Calculated properties

| Compound | Space group | Case | Method | Result |
|---|---|---|---|---|
| (11-20) ZnGaInO4 surface | R3m | 5.0 Å thick film | vdW-DF2 | valence band maximum below the vacuum level 6.09 eV |
| CrSr3N3 | P6_3/m | - | LDA | density of states within about 0.4 eV of the Fermi energy 0.377 states/eV per atom |